{"formula": "diffusion of the pair of substitutional Ta and a vacancy on Ti sites along the (011) twin boundary in C54 TiSi2", "case": "cell setting with a < b < c", "xc": "RPBE", "remark": "not checked against measurements", "energy of the defect at the boundary minus that of the same defect in bulk TiSi2 [eV]": -0.31}
{"formula": "diffusion of the interstitial O along the coherent interface of C54 TiSi2(001) with O-terminated α-quartz SiO2(0001)", "case": "matched at 1:1 surface cells, rotated by 0.1°, SiO2 strained by -2.9% and -3.4%, with a the shortest axis and c the longest", "xc": "r²SCAN", "remark": "this method missed its lab check; an idealized interface", "energy of the defect at the boundary minus that of the same defect in bulk TiSi2 [eV]": -2.89}